Calculated properties

Compound; Symmetry; Case; Functional; Result
CoAu2Ag; Pmm2; +1.5% biaxial strain in the (001) plane, other dimensions held; EAM (force field); "E(ε) − E(0) 7.168 meV atom⁻¹; mean in-plane normal stress in the tension-positive convention 4.757 GPa"
beta-manganese dioxide; P42/mnm; +2.25% shear strain between [100] and [001]; SevenNet-l3i5 (machine-learned potential); "E(ε) − E(0) 1.368 meV atom⁻¹; τ_shear 2.003 GPa"
quartz (silicon dioxide); P3221; +3% biaxial strain in the (0001) plane, other dimensions held; non-SCC DFTB (tight binding); "E(ε) − E(0) 4.945 meV atom⁻¹; mean in-plane normal stress in the tension-positive convention 2.022 GPa"
In4Ga2PAs5; C2; -0.75% biaxial strain in the (001) plane; DFT (PBEsol); "E(ε) − E(0) 0.845 meV atom⁻¹; mean in-plane normal stress in the tension-positive convention -0.665 GPa"